Formula	Case	Functional	Remark	Result
reduced-density amorphous InGaZnO₄ (ρ = 5.24 g cm⁻³)	O atom (bonded to 1 In and 2 Ga; 3.73 Å from the defect) at interstitial H (charge +1; as a hydroxyl; nearest metals Ga at 2.4 Å, Zn at 2.4 Å, In at 3.1 Å, Ga at 3.3 Å and Ga at 3.3 Å)	HSE06 on r2SCAN geometries	such values missed their lab check; a learned potential made the glass	quadrupole coupling C_Q of ¹⁷O 5.86 MHz
Ru(0001) with 4.0 F per nm² on its terrace	etch step *RuO2 + *F → RuO2F(g) (the Ru is an adatom, and takes F from the terrace), 1.01 nm² cell	rev-vdW-DF2//r2SCAN+rVV10	not checked against measurements; a structure isn't fully relaxed; the open-shell product is less sure	desorption energy of the gaseous product 3.81 eV
SiO₂ (amorphous, ordinary density, from bond switching)	reaction Si-O + NH3 → Si-NH2 + H-O of one molecule with one Si-O bond, in the product state after cleavage of one typical Si–O bond (length 1.61 Å, Si–O–Si angle 146°, Si center bound to 4 O, departing O to 2 Si)	r2SCAN+rVV10	the glass is a bond-switching model; other bonds change too	Bader charge of the attacked Si 3.23 e; Bader charge of the leaving O -1.44 e; Bader charge of the molecule's N -1.64 e; Bader charge of the transferred H 0.64 e
(0001) surface of β-Si₃N₄ bearing 6.0 NH₂ and 6.0 NH per square nanometer	band of the rock of NH2 bonded to Si (the lower in wavenumber of 2 such; one mode per cell) at the reacting site after the step N-MoF5* + N2H4 → N-MoF4(NHNH2)* + HF (earlier: MoF6 binds at N-H and loses F as HF; one surface proton had also moved), A_cell = 1.5 nm²	rev-vdW-DF2	not checked against measurements; the product may have lower forms; less sure, as it couples to atoms that were held	infrared intensity (per cell, field normal to the surface) 0.5 km/mol
a 5-atom Pd cluster on bare monoclinic HfO2(-111)	unreacted with the surface	rev-vdW-DF2	the same calculation in r2SCAN+rVV10 missed its lab check	energy of the heaped or upright form less the flat-lying form -0.76 eV